Simulation summary

Formula & Space group & Case & Theory & Surface energy [J/m²] \\
\hline
MgZnO2 & P-4m2 & (100) surface, 14.6 Å film & PBEsol & 1.22 \\